Simulation summary

crystal	space group	case	method	remark	¹³⁹La Fermi contact hyperfine coupling [MHz]	b(¹³⁹La) (A∥ = a_iso + 2b) [MHz]
hexagonal lanthanum oxide	P-3m1, trigonal	Sr–vacancy defect pair (Sr_La–V_O), charge 0, spin 1/2, on the O site with 6 La at a mean 2.73 Å, about Cs symmetry, nucleus: La with 7 O at 2.35 to 2.73 Å, 5.52 Å from the atom with the most spin	DD-PBE0 on HSE06 geometries	the isotropic part lacks core polarization	10.1	0.16